Calculated properties

| compound | symmetry | system | functional | remark | result |
|---|---|---|---|---|---|
| bare, unpassivated (0001) surface of the α polymorph of Al₂O₃ | - | C atom (bonded to H, 2 C and Co; one of 5 alike) of intact adsorbed CoCp(CO)2, θ = 0.73 nm⁻² | PBEsol ΔSCF on r2SCAN+rVV10 geometries | not checked against measurements | core-level C 1s binding-energy shift (relative to C bonded to H, 2 C and Co in gaseous CoCp(CO)2) -0.05 eV |
| bare bixbyite In2O3(111) | - | N atom (bonded to 2 C and Hf, and to In of the surface; one of 2 alike) of intact adsorbed HfCp(NMe2)3, coverage 0.56 per nm² | r2SCAN ΔSCF on r2SCAN+rVV10 geometries | its lab check passed, but had no case like this; at best metastable, as a reacted form is lower | N 1s core-level binding energy (CLBE, from the surface's pre-adsorption vacuum level, aligned to one measured peak) 403.73 eV |
| SiC | F-43m | in uniaxial strain normal to (100), lateral lattice held | RPBE | past the first instability in r2SCAN | tensile Cauchy stress σ at a strain of 33% 83.3 GPa; tensile Cauchy stress σ at a strain of 36% 83.2 GPa; tensile Cauchy stress σ at a strain of 39% 81.0 GPa |
| H-modified W(110) (21.2 H nm⁻² added to the bare surface) | - | recoil ejection of WH from the surface, WH with its shared ligands kicked outward normal to the surface, its W bonded to 10 surface W and 3 surface H atoms, its H atoms making 1 bonds to surface W, W 1.21 Å under the uppermost atom, 0.85 nm², 0 K | r²SCAN | this method missed its lab check on differences between elements' cohesive energies | unrelaxed binding energy of WH (cost of removal as a neutral unit, all atoms fixed) 11.44 eV |
| tungsten disilicide | I4/mmm | diffusion of interstitial vanadium | r²SCAN | not checked against measurements | E_m in the (001) plane 1.02 eV; activation energy for migration in three dimensions 2.34 eV |
| gaseous CrOBr3 | - | name: tribromooxochromium | binary-encounter-Bethe (BEB) theory on G0W0 levels//ωB97X-D3(BJ) | not checked against measurements | total ionization cross section at an incident electron energy of 100 eV 16.3 Å²; total ionization cross section at an incident electron energy of 200 eV 12.8 Å²; total ionization cross section at an incident electron energy of 500 eV 7.53 Å²; total ionization cross section at an incident electron energy of 1000 eV 4.57 Å² |
| a-SiO₂ with an areal fluorine density of 4.1×10¹⁴ cm⁻² | - | etch step (*O)3SiF + Cl(g) → (*O)2SiClF + *O• (Cl• breaking the Si-O back bond, from the Si side), four-coordinate silicon site, initial bond distances 1.56 Å to fluorine and 1.61, 1.62 and 1.63 Å to oxygen, 1.45 nm² cell | r2SCAN+rVV10 | one patch of a glass that a learned potential made; one site of one small amorphous model; the surface is metastable, as it has a lower form | interatomic Si-Cl distance in the activated complex (bond made by the reaction) 2.13 Å; r(Si-O) at the TS, bond broken 2.10 Å; lower bound on the imaginary-mode wavenumber of the transition state 97 cm^-1 |
| MgSiO₃ with an amorphous structure | - | one Ar atom, deepest energy well in a single cell, centered 2.47 Å from the closest atom of the undisturbed matrix, with a closest contact of 2.74 Å between Ar and O | r2SCAN+rVV10 | not checked against measurements; a learned potential made the glass; bonds of the glass change | solution energy (relative to the free gas, negative if bound) 0.41 eV; ZPE correction to the solution energy 0.03 eV |
| hydrogen interstitial (H_i) in amorphous In-Ge oxide with In:Ge = 5:1 | - | mean value over the sites | HISS | a learned potential made the glass; not checked against measurements; leaves out levels buried in the valence band, so may be too shallow; some of its traps are shallow in r2SCAN, and may ionise in a larger cell | filled defect level E_d − E_CBM (Kohn-Sham), charge -1, as a hydroxyl beside two trapped electrons -1.57 eV |
| SnO₂ with an amorphous structure | - | one N2 molecule | r2SCAN on r2SCAN+rVV10 geometries | not checked against measurements; a learned potential made the glass; for the intact gas, which may also react with the glass; in some cells a lower path may be missing, or what the saddle joins is unconfirmed, or the top is approximate, as no saddle converged | 5-cell median of the bottleneck energy on the easiest permeation path through the glass, relative to the permeant in vacuum 5.19 eV; diffusion energy barrier ΔE_diff (top of the easiest pathway through the glass, with the lowest-energy site as zero), median value for 5 cells 3.13 eV |
| a-Ga-Zn-O (cation ratio Ga:Zn = 1:5) | - | O atom (neighbours Zn at 1.94 Å (which has 4 O), Zn at 1.97 Å (4 O), Zn at 1.98 Å (4 O), Zn at 2.05 Å (3 O); 2.85 Å from the defect) at an O vacancy (charge 0; the missing O was bonded to 4 Zn; nearest metals Zn at 1.3 Å, Zn at 1.7 Å, Zn at 1.8 Å, Zn at 2.9 Å and Zn at 3.5 Å) | LAK ΔSCF on r2SCAN geometries | not checked against measurements; a learned potential made the glass | ΔE_B(O 1s) with respect to the pristine-film O average -0.45 eV |
| CH3CCH2N(CH3)CH3 adsorbed on Al-terminated Ni2Al3(10-11) | - | - | rev-vdW-DF2 | this method missed its lab check | ΔE_f (vs. CH₄(g), NH₃(g), H₂(g)) 3.03 eV |
| Ni2Si | Pnma | P trapped at a vacancy of Ni, the lowest of the inequivalent Ni sites, P next to 8 Ni, one Si atom moved from its own site to a site of Ni | r2SCAN+rVV10 on rescaled r2SCAN geometries | not checked against measurements; the lowest interstitial has a host atom off its site, which may take a high barrier to reach; in the undisturbed crystal it would dissolve less, bind to vacancies more strongly and perhaps move faster; includes the vacancy's move to another kind of site | vacancy trapping energy of interstitial phosphorus neglecting zero-point energy (positive when trapping is favorable) 2.54 eV; zero-point-corrected vacancy binding energy E_bind of interstitial P (ZPE from r2SCAN, positive when binding is favorable) 2.55 eV |
| otherwise clean InP(111)A 2×2 surface | - | reaction C2H5* + H* → C2H6(g) (recombinative desorption) at two bonded surface atoms (In-C2H5 and P-H), in-plane supercell area 1.80 nm² | HSE06-D3(BJ)//r2SCAN+rVV10 | r2SCAN+rVV10 missed its lab check on barriers; a higher saddle may lie on the way | forward activation energy 1.71 eV; reverse barrier from the adsorbed products 2.22 eV |
| B1 lead sulfide | - | Au-on-Pb substitution, under the most favourable growth conditions for the dopant, Δμ_Au = 0 eV and Δμ_Pb = -1.16 eV relative to the elemental phases | r2SCAN+rVV10 with HSE06 band edges + a hydrogenic model with r2SCAN's band mass | not checked against measurements | formation energy (charge 0, Fermi level at VBM) 0.95 eV |
| a-In-Zn-O (cation ratio In:Zn = 5:1) | - | O atom (of a hydroxyl; neighbours In at 2.18 Å (which has 6 O), In at 2.29 Å (6 O), In at 2.56 Å (6 O); H at 0.975 Å; 0.97 Å from the defect) at interstitial H (charge +1; as a hydroxyl; nearest metals Zn at 2.5 Å, In at 2.6 Å, In at 2.7 Å, In at 2.9 Å and In at 3.1 Å) | HSE06 ΔSCF on r2SCAN geometries | a learned potential made the glass; without the cell's charged background, about 0.2 eV higher per unit of positive charge | ΔE_B(O 1s) with respect to the pristine-film O average 1.12 eV |
| TiB2 | P6/mmm | interstitial F, most stable site, F next to 1 B and 3 Ti, F taken from F2 gas | r²SCAN | not checked against measurements | heat of solution without zero-point correction 3.72 eV; E_sol (with ZPE) 3.79 eV |
| gaseous WCpH2 | - | name: (cyclopentadienyl)dihydridotungsten | G0W0@ωB97X-D3(BJ)//ωB97X-D3(BJ) | not checked against measurements; a ground state's spin is unsure | negative of the energy of occupied level 7 relative to vacuum, counted from the highest, degenerate levels grouped 10.3 eV; negative of the energy of occupied level 8 relative to vacuum, counted from the highest, degenerate levels grouped 10.6 eV; negative of the energy of occupied level 9 relative to vacuum, counted from the highest, degenerate levels grouped 10.8 eV; negative of the energy of occupied level 10 relative to vacuum, counted from the highest, degenerate levels grouped 11.1 eV; negative of the energy of occupied level 11 relative to vacuum, counted from the highest, degenerate levels grouped 14.0 eV; negative of the energy of occupied level 12 relative to vacuum, counted from the highest, degenerate levels grouped 14.3 eV |
| HfSiO4 | I41/amd | B on Si's site next to P on Si's site, charge -1, spin 1/2, about C1 symmetry, nucleus: B with 4 O at 1.50 to 1.51 Å, part of the defect, 3.79 Å from the atom with the most spin | HSE06 | this charge is never the stable one | C_Q(¹¹B) -0.24 MHz; quadrupolar asymmetry parameter η_Q 0.60; atomic spin population (Voronoi partitioning) 0.000 electrons |
| atomic H adsorbed on Al-terminated RuAl(100) precovered with 3.7 I per nm² | - | 1.07 nm² cell | rev-vdW-DF2 | this method missed its lab check on clean surfaces | reaction energy of formation from gaseous H₂ -0.18 eV; shift in adsorption energy vs. the clean surface (positive if weaker) 0.01 eV |
| ferroelectric Pca2_1 Hf₀.₅Zr₀.₅O₂(001) film sandwiched between Ti-terminated TiN(111) electrodes under short-circuit conditions | - | 8 cation planes (ordered alloy), rock-salt TiN under strain to fit the film, abrupt single-domain interfaces, polarization taken relative to cubic fluorite, Mo for the metal of the electrode's first plane at the top interface, polarized away from the top interface | TASK on r2SCAN+rVV10 geometries | the same calculation in HSE06 missed its lab check; the film became distorted at an interface | n-type Schottky barrier with polarisation pointing away from the interface 1.66 eV; Φ_n (P pointing toward the interface) 0.53 eV; hole barrier height for polarization directed away from the interface 3.64 eV; hole Schottky barrier height with polarization pointing toward the interface 4.77 eV |
| bare C54-phase TiSi₂(001) | - | surface Ti atom (bonded to 8 Si, and to C of the adsorbate; 0.1 Å below the adsorbate-free surface's top heavy atom) beside intact adsorbed CH2, θ = 0.64 nm⁻² | PBEsol ΔSCF on r2SCAN+rVV10 geometries | its lab check passed, but had no case like this; the thin slab distorts; the surface is metastable, as it has a lower form | ΔBE(Ti 2p3/2) vs. the substrate peak 0.33 eV |
| free-standing 6-cation-layer (0001) slab of hexagonal P-3m1 La₂O₃ | - | 1 yttrium in place of lanthanum per 53 Å² cell, outermost cation layer, clean surfaces, 2×2, Miller indices from a 3.9×3.9×6.1 Å cell | r2SCAN+rVV10 | this method missed its lab check | segregation energy ΔE_seg (zero for Y at the film centre, negative = more stable) 0.288 eV per Y |
| α-arsenic triselenide | - | Co interstitial | r2SCAN+rVV10 with HSE06 band edges | a lower state may be missing; a charge may not be stable | zero-phonon line for hole capture in charge state 0 1.31 eV; lattice relaxation energy for hole capture by the 0 charge state 1.08 eV |